Computed values

formula	symmetry	method	remark	total magnetic moment per atom [Bohr magnetons per atom]
C2 Hf1 W1	P6<sub>3</sub>/mmc	r2SCAN	-	0.00
Ga1 Ir1 Zn1	Fdd2	r2SCAN	-	0.00
Li2 O4 Ti1 Zn1	Pc	r2SCAN	-	0.00
Cl4 K2 Pd1	P4/mmm	r2SCAN	-	0.00
Mo1 O6 W1	R3m	r2SCAN	-	0.00
CrMo2Cl9	P1	r2SCAN	-	0.00
Fe1 Na1 O4 Y2	P-3m1	r2SCAN+U	-	0.00
CsHoF4	P4/mmm	r2SCAN+rVV10	4f moments left out	0.00
Ag2 Rb1 S4 V1	I-42m	PBE	-	0.00
ScHf3Ni2	Fmm2	PBE	-	0.00
Cl4 Li4 Mn1 O1	Cm	r2SCAN	-	0.00
In1 Rh1 Y1	Pnma	PBE	-	0.00
CeCu3Os4O12	Im-3	r2SCAN+U	-	0.44
Ag5 Bi1 S4	Cmc2<sub>1</sub>	r2SCAN+D4	-	0.00
Li4Ta2O7	I4/mmm	r2SCAN	-	0.00
Ge1 Hf3 N1	Cmcm	PBEsol	-	0.00
As4 Cs1 Na1 Rh4	P4/mmm	r2SCAN	-	0.00
Al1 B2 Cr3	Pmmn	r2SCAN	-	0.00
Ag1 Cl3	P-6m2	PBE	-	0.00
Cu3MnCr4O12	Im-3	r2SCAN	-	0.00
Au1 Cl1 F3 P1	P2<sub>1</sub>/m	r2SCAN+D4	-	0.00
Li2 Sr1 Te2	I4/mmm	PBE	-	0.00
Cu1 K1 Sb2 Se3 Te1	Cmcm	r2SCAN+rVV10	-	0.00
C2 Cd1 Li2 O6	R-3	r2SCAN+D4	-	0.00